formula  space group  system  theory  result
InSc4N5  R-3m  substitutional Ca impurity at the Sc site (Ca_Sc) (site 2 of 2), dopant: Ca, 8.33%  DFT (LDA)  lattice constant a 3.190 Å; lattice constant c 38.69 Å; mean distance from the doped site to its 6 nearest neighbours 2.340 Å; change in volume per atom 1.582 %
W4S3Se5  P3m1  As substituting for S (site 3 of 3), 11.1% As  r2SCAN+D3(BJ)  lattice constant a 3.259 Å; lattice constant c 25.56 Å; mean distance from the doped site to its 3 nearest neighbours 2.520 Å; change in volume per atom 0.262 %
Ti4Hf2C3N3  Cm  substitutional Fe impurity at the Ti site (Fe_Ti) (site 1 of 4), dopant: Fe, 25%  DFT (r2SCAN)  lattice constant a 15.82 Å; lattice constant b 3.106 Å; lattice constant c 5.362 Å; mean distance from the doped site to its 6 nearest neighbours 2.151 Å; change in volume per atom -2.393 %
Ge2BiSbTe5  Cm  -  DFT-PBEsol  lattice constant a 13.46 Å; lattice constant b 6.052 Å; lattice constant c 9.476 Å
rhombohedral CsGeBr3  R3m  substitutional Bi impurity at the Ge site (Bi_Ge), substitution level 1/7  DFT-PBEsol  lattice constant a 7.810 Å; lattice constant c 9.551 Å; mean distance from the doped site to its 6 nearest neighbours 2.852 Å; change in volume per atom 0.989 %
MgRuSn4  I4/mcm  Fe substituting for Ru, 1 in 4  DFT-PBEsol  lattice constant a 6.712 Å; lattice constant c 11.25 Å; mean distance from the doped site to its 10 nearest neighbours 2.795 Å; change in volume per atom -0.618 %
Hg6STe5  P3m1  -  DFT-PBEsol  lattice constant a 4.538 Å; lattice constant c 22.22 Å
GeSiCSn  R3m  -  DFT-PBE  lattice constant a 3.768 Å; lattice constant c 18.55 Å; density 5.056 g/cm³; mean distance to the nearest neighbour 2.110 Å; shortest distance between two atoms 1.897 Å
ZrHfSi2O8  Cm  -  DFT (r2SCAN)  lattice constant a 12.12 Å; lattice constant b 3.738 Å; lattice constant c 6.444 Å; β of the conventional cell 107.2 °
Ge11Si  P3m1  Ga substituting for Ge (site 9 of 11), 9.09% Ga  DFT-PBEsol  lattice constant a 3.993 Å; lattice constant c 19.79 Å; mean distance from the doped site to its 4 nearest neighbours 2.476 Å; change in volume per atom 0.298 %
ZnLiSb  Cmc21  -  DFT (LDA)  lattice constant a 4.344 Å; lattice constant b 7.524 Å; lattice constant c 7.033 Å
SrS  -  (001) surface slab, slab thickness of about 9 Å  DFT (LDA)  lattice constant a 4.179 Å; mean distance to the nearest neighbour 2.928 Å; height between the outermost atoms 5.905 Å